DFT results

PBEsol+D3 gives the copper indium aluminum oxide CuInAl₄O₈ (F4̄3m) a calculated largest spacing between adjacent energy levels near the Fermi level of 1.079 eV and a calculated energy gap between occupied and unoccupied states of 0.000 eV.